When an N atom (bonded to 2 C and Hf; one of 2 alike) of intact adsorbed Hf(NMe2)4 on hydroxyl-covered wurtzite-type ZnO(0001) bearing 5.6 bridge-bonded OH groups per square nanometer (coverage 0.92 per nm²) is calculated with r2SCAN+rVV10 (remark: the slab has an unscreened polarization field; a bond of the surface opens), the bond length N-C is 1.45 Å, the bond length N-Hf is 2.09 Å and the height above the adsorbate-free surface's top heavy atom is 3.2 Å.
We ran r2SCAN+rVV10 on an N atom (bonded to 2 C and Hf, and to Hf of the surface; one of 2 alike) of intact adsorbed Hf(NMe2)4 on clean m-HfO<sub>2</sub>(001) (coverage 0.95 per nm²) (remark: the surface is metastable, as it has a lower form; partly dissociated, with a bond stretched by over 18%; includes a rearrangement of the slab) and found that its bond length N-C is 1.47 Å, its bond length N-Hf is 2.42 Å, its bond length N-Hf (to the surface) is 2.14 Å and its height above the adsorbate-free surface's top heavy atom is 1.3 Å.